DFT results

DFT (r2SCAN) predicts that BiLi5O5 (C2/m, no. 12) has a mean distance from the Li site to its first shell of neighbours of 2.112 Å.